Computed values

compound & space group & method & result \\
\hline
Y$_2$IrB$_6$ & Pbam & r²SCAN & per-atom electron population of the occupied Y(4d) states 2.1; DOS-weighted average of E − E$_F$ over occupied Y 4d states -4.24 eV; per-atom electron population of the occupied Ir(5d) states 7.6; DOS-weighted average of E − E$_F$ over occupied Ir 5d states -4.54 eV; per-atom electron population of the occupied B(2p) states 2.5; DOS-weighted average of E − E$_F$ over occupied B 2p states -4.87 eV \\
Ba$_3$SrNb$_2$O$_9$ & P6$_3$/m & r²SCAN & per-atom electron population of the occupied Ba(5p) states 5.9; normalized first moment of the occupied Ba 5p projected density of states about the VBM -10.70 eV; per-atom electron population of the occupied Nb(4d) states 2.6; normalized first moment of the occupied Nb 4d projected density of states about the VBM -3.11 eV; per-atom electron population of the occupied O(2p) states 5.1; normalized first moment of the occupied O 2p projected density of states about the VBM -1.68 eV \\
potassium thallium uranium bromide KTl₂UBr₆ & No. 146 & r2SCAN+U & per-atom electron population of the occupied K(3p) states 6.0; normalized first moment of the occupied K 3p projected density of states about the VBM -14.09 eV; per-atom electron population of the occupied Tl(6s) states 2.0; normalized first moment of the occupied Tl 6s projected density of states about the VBM -5.14 eV; per-atom electron population of the occupied Tl(6p) states 0.7; per-atom electron population of the occupied U(6d) states 1.7 \\
Ti2Cr & Cmcm & r²SCAN & per-atom electron population of the occupied Ti(3d) states 2.9; DOS-weighted average of E − E$_F$ over occupied Ti 3d states -1.43 eV; per-atom electron population of the occupied Cr(3d) states 4.9; DOS-weighted average of E − E$_F$ over occupied Cr 3d states -2.47 eV \\
La$_4$RhGe & C2/c & r²SCAN & per-atom electron population of the occupied La(5d) states 2.2; DOS-weighted average of E − E$_F$ over occupied La 5d states -1.59 eV; per-atom electron population of the occupied La(4f) states 0.2; DOS-weighted average of E − E$_F$ over occupied La 4f states -1.48 eV; per-atom electron population of the occupied Rh(4d) states 8.2; DOS-weighted average of E − E$_F$ over occupied Rh 4d states -2.77 eV \\
Ba$_2$Cu$_3$AgSb$_4$ & P$\bar{4}$m2 & r2SCAN+rVV10 & per-atom electron population of the occupied Sb(5s) states 1.8; DOS-weighted average of E − E$_F$ over occupied Sb 5s states -9.36 eV; per-atom electron population of the occupied Sb(5p) states 4.1; DOS-weighted average of E − E$_F$ over occupied Sb 5p states -2.83 eV \\
Rh$_2$CrGa & I4/mmm & r²SCAN & per-atom electron population of the occupied Ga(4p) states 2.3; DOS-weighted average of E − E$_F$ over occupied Ga 4p states -3.88 eV \\
TaNbGaC & P$\bar{3}$m1 & r²SCAN & per-atom electron population of the occupied Ga(4p) states 2.2; DOS-weighted average of E − E$_F$ over occupied Ga 4p states -3.28 eV; per-atom electron population of the occupied C(2p) states 3.2; DOS-weighted average of E − E$_F$ over occupied C 2p states -5.08 eV \\
V4Co2Si5 & Ibam & r²SCAN & per-atom electron population of the occupied V(3d) states 4.1; DOS-weighted average of E − E$_F$ over occupied V 3d states -2.06 eV; per-atom electron population of the occupied Co(3d) states 8.0; DOS-weighted average of E − E$_F$ over occupied Co 3d states -2.24 eV; per-atom electron population of the occupied Si(3p) states 2.9; DOS-weighted average of E − E$_F$ over occupied Si 3p states -4.45 eV \\
Ca$_3$MgAl$_8$ & R3m & r²SCAN & per-atom electron population of the occupied Al(3p) states 2.5; DOS-weighted average of E − E$_F$ over occupied Al 3p states -3.03 eV \\
Ca$_3$MoO$_6$ & R$\bar{3}$ & r²SCAN & per-atom electron population of the occupied Mo(4d) states 3.3; normalized first moment of the occupied Mo 4d projected density of states about the VBM -3.81 eV; per-atom electron population of the occupied O(2p) states 5.1; normalized first moment of the occupied O 2p projected density of states about the VBM -1.63 eV \\
K$_2$Gd$_2$Sb$_2$Se$_9$ & C2/m & r2SCAN+rVV10 & per-atom electron population of the occupied K(3p) states 6.0; normalized first moment of the occupied K 3p projected density of states about the VBM -13.55 eV; per-atom electron population of the occupied Gd(5d) states 1.9; per-atom electron population of the occupied Gd(4f) states 7.1; normalized first moment of the occupied Gd 4f projected density of states about the VBM -4.85 eV; per-atom electron population of the occupied Sb(5s) states 1.8 \\
AuSb & Fm$\bar{3}$m & r²SCAN & per-atom electron population of the occupied Au(5d) states 9.6; DOS-weighted average of E − E$_F$ over occupied Au 5d states -4.88 eV; per-atom electron population of the occupied Sb(5s) states 1.9; DOS-weighted average of E − E$_F$ over occupied Sb 5s states -9.31 eV; per-atom electron population of the occupied Sb(5p) states 3.4; DOS-weighted average of E − E$_F$ over occupied Sb 5p states -3.48 eV \\
LaCoNi2Ga4 & R-3m & r²SCAN & per-atom electron population of the occupied Ni(3d) states 8.9; DOS-weighted average of E − E$_F$ over occupied Ni 3d states -2.02 eV; per-atom electron population of the occupied Ga(4s) states 1.1; DOS-weighted average of E − E$_F$ over occupied Ga 4s states -6.93 eV; per-atom electron population of the occupied Ga(4p) states 2.3; DOS-weighted average of E − E$_F$ over occupied Ga 4p states -3.64 eV \\
CoPa$_6$Br$_{15}$ & Im$\bar{3}$m & r2SCAN+U+rVV10 & per-atom electron population of the occupied Co(3d) states 7.7; normalized first moment of the occupied Co 3d projected density of states about the VBM -2.62 eV; per-atom electron population of the occupied Pa(6d) states 2.4; per-atom electron population of the occupied Pa(5f) states 1.7; normalized first moment of the occupied Pa 5f projected density of states about the VBM -1.11 eV; per-atom electron population of the occupied Br(4p) states 5.2 \\
HfZrIrCu & F$\bar{4}$3m & r²SCAN & per-atom electron population of the occupied Cu(3d) states 9.7; DOS-weighted average of E − E$_F$ over occupied Cu 3d states -3.47 eV \\